In3Te4 (space group R-3m), Re_{In} center (site 2 of 2), 1 in every 12 substituted / r²SCAN+SOC / density of states within about 0.4 eV of the Fermi level 0.340 states/eV per atom
Mg2Al4Ti2SO11 (space group P1), long dopant–dopant distance / DFT (PBEsol) / interaction energy of the pair (negative for attraction) -0.182 eV
La2MnZnN (space group P4/mmm), neutral La vacancy, 30-atom cell, from the pure elements / r2SCAN meta-GGA / formation energy 3.30 eV
ScRhCuAl (space group F-43m) / DFT (PBEsol) / density of states within about 0.2 eV of the Fermi level 0.553 states/eV per atom / mean Fermi velocity 5.366 10⁵ m/s / shear modulus (Hill average) 49.71 GPa / Young's modulus (Hill average) 133.8 GPa / elastic constant C11 186.0 GPa / elastic constant C12 124.4 GPa
Ba2Au4AgSi3 (space group C222) / r2SCAN meta-GGA / lattice constant a 6.521 Å / lattice constant b 6.523 Å / lattice constant c 10.33 Å
Fr4ZnP2 (space group R-3m), neutral Zn vacancy, 28-atom cell, from the pure elements / r²SCAN+D3(BJ) (remark: doubtful: it includes the strain energy of another functional's geometry) / formation energy 2.72 eV
ordered YGa0.2Al0.8 (110) (space group P4/mmm), 10.1 Å thin film / DFT-LDA / density of states within about 0.2 eV of the Fermi level 0.636 states/eV per atom
RaPtBr3Cl3 (space group Cm) / mBEEF (remark: doubtful) / mean electron effective mass 0.61 electron masses
Co14AuNi12 (space group I4/mmm) / r2SCAN meta-GGA / density of states within about 0.4 eV of the Fermi level 0.907 states/eV per atom / spin polarisation near the Fermi level -70.49 % / largest spin moment on one atom 1.986 μB
Y3Sc2InN6 (space group Pmm2) / DFT (PBEsol) / longitudinal speed of sound in a polycrystal 7.623 km/s / transverse speed of sound in a polycrystal 4.524 km/s / elastic Debye temperature 634.3 K
Sc5ZrP6 (space group C2/m), neutral Zr_{Sc} center (site 2 of 3), 36-site supercell, all Δμ = 0 relative to the elemental phases / HSE06 hybrid DFT (remark: doubtful: it includes the strain energy of another functional's geometry) / formation energy 0.26 eV
2H-WTe2 (space group P63/mmc) / revTPSS / computed smallest direct gap 0.963 eV
TaSn2SSe5 (space group Cm), sheet, 1 layer / rev-vdW-DF2 / density of states within about 0.2 eV of the Fermi level 0.182 states/eV per atom
Ag2HgSnS2Te2 (space group C2) / AM05 / computed gap between filled and empty levels 0.044 eV
ordered Zr1.5Ti0.5MoN3 (space group P-1), neutral Mo_{Zr} center (site 2 of 2), 36-atom supercell / MS-B86bl / density of states within about 0.4 eV of the Fermi level 0.379 states/eV per atom
Ca4La2As3O2 (space group I4/mmm), neutral O_{i} center, 44-atom supercell / DFT (PBEsol) (remark: doubtful) / density of states within about 0.4 eV of the Fermi level 0.156 states/eV per atom